DFT results

Compound	Symmetry	Case	Method	Remark	Result
rhombohedral AgNCO	R-3	In<sub>Ag</sub>, 16.7% In	TM	-	computed widest gap near the Fermi level 2.701 eV; computed gap between filled and empty levels 2.701 eV
tetragonal Zr<sub>2</sub>PtNi<sub>3</sub>Si<sub>4</sub>	P-4m2	-	DFT-HSE06	-	density of states within about 0.4 eV of the Fermi level 0.315 states/eV per atom
tetragonal CoNi<sub>5</sub>Cu<sub>4</sub>(110) surface	P4/mmm	3.5 Å film	DFT-HSE06	doubtful: the cells may be in different spin or electronic states, so their differences needn't come from the stated change	density of states within about 0.2 eV of the Fermi level 0.138 states/eV per atom; spin polarisation near the Fermi level 26.21 %; largest spin moment on one atom 2.219 μB
WMoS3Se	Cm	sheet, 5 layers	optB86b-vdW	doubtful	work function 5.8 eV
tetragonal Y<sub>2</sub>CuZnAs<sub>2</sub>O<sub>2</sub>	P-4m2	V<sub>As</sub><sup>×</sup>, 32-atom cell	r²SCAN-L	-	density of states within about 0.4 eV of the Fermi level 0.218 states/eV per atom
SnS	Amm2	P substituting for S (4-fold site), 1 in 12	HSEsol	-	density of states within about 0.4 eV of the Fermi level 0.179 states/eV per atom
CaY2Au2AgIn3	Imm2	-	DFT-HSE06	-	computed band gap 0.0 eV
geikielite (MgTiO<sub>3</sub>)	R-3	Br<sub>O</sub>, 1 in 24	DFT (LDA)	-	net spin moment of the cell 1 μB; largest spin moment on one atom 0.492 μB